MgO [Fm-3m], N on O's site next to N on O's site | PBE0 (remark: N_O–N_O(+4) may not be converged) | transition level above valence band (+4/+3): 0.57 eV
orthorhombic BiVO₄, vanadium vacancy | HSE06 | transition level above valence band (-1/-5): 1.88 eV | transition level below conduction band (-1/-5): 1.85 eV
SnS₂ [R-3m, No. 166], sulfur-site phosphorus, 6c site (0, 0, 0.25) | r2SCAN+rVV10 with HSE06 band edges (remark: further charges may be stable) | transition level above valence band (+3/-1): 1.29 eV | transition level below conduction band (+3/-1): 0.97 eV
HgP₂ [P4₃2₁2, No. 96], phosphorus-site selenium, crystallographic site 8b, atomic coordinates (0.02, 0.02, 0.63) | r2SCAN with HSE06 band edges | transition level above valence band (+1/-1): 1.36 eV | transition level below conduction band (+1/-1): 0.46 eV
InGaZnO4 [P2/m], Ga on Zn's site next to Li on Zn's site, an ordered alloy | HSE06 | transition level above valence band (+1/0): 0.24 eV | transition level below conduction band (+1/0): 2.75 eV
K₂Te₃ [Pnma, No. 62], tellurium-site antimony, 4c site (0.38, 0.25, 0.19) | HSE06 | transition level above valence band (0/-1): 0.91 eV | transition level below conduction band (0/-1): 0.35 eV
t-HfO₂, oxygen vacancy | HSE06 (remark: further charges may be stable) | transition level above valence band (+2/0): 4.71 eV | transition level below conduction band (+2/0): 1.66 eV
As2SeS2 [P21/c], N on S's site, site 4e at 0.37 0.63 0.38 | r2SCAN+rVV10 with HSE06 band edges (remark: further charges may be stable) | transition level above valence band (+2/0): 0.05 eV | transition level below conduction band (+2/0): 1.74 eV | transition level above valence band (0/-1): 0.59 eV | transition level below conduction band (0/-1): 1.20 eV
Ta₉VO₂₅ [I-4, No. 82], vanadium self-interstitial | HSE06 | transition level above valence band (+5/+4): 0.14 eV | transition level below conduction band (+5/+4): 3.91 eV | transition level above valence band (+4/+3): 1.58 eV | transition level below conduction band (+4/+3): 2.47 eV | transition level above valence band (+3/+2): 3.36 eV | transition level below conduction band (+3/+2): 0.68 eV
Ba₃Si₂B₆O₁₆ [P-1, No. 2], antisite silicon on the boron sublattice, Wyck. 2i, x/a = 0.32, y/b = 0.76, z/c = 0.3 | HSE06 (remark: further charges may be stable) | transition level above valence band (+1/-1): 5.32 eV | transition level below conduction band (+1/-1): 2.05 eV | transition level above valence band (-1/-3): 6.82 eV | transition level below conduction band (-1/-3): 0.55 eV
T2-MgAl₂C₂, magnesium-site scandium | HSE06 (remark: further charges may be stable) | transition level above valence band (+1/0): 2.12 eV | transition level below conduction band (+1/0): 0.37 eV
SrGa₂O₄ [P2₁, No. 4], hydrogen interstitial defect | HSE06 | transition level above valence band (+1/-1): 4.13 eV | transition level below conduction band (+1/-1): 0.68 eV